First-principles data

With DFT (r2SCAN), we obtain for AlTa$_4$C$_2$ in Cmcm, #63 a bulk modulus of 240 GPa.